DFT results

- missing O atom with H added, near the boundary of amorphous Al2O3 on amorphous InGaZn4O7, 0.4 Å into the amorphous Al2O3 from interface 2: TASK (remark: one site in one model; shallow levels aren't counted; the passivant doesn't stay bonded at the defect; a nearby site is lower; a lower state of another sort isn't counted; includes a wider rearrangement of the stack) stable charge state at the VBM of amorphous InGaZn4O7 3 e, stable charge state at the CBM of amorphous InGaZn4O7 1 e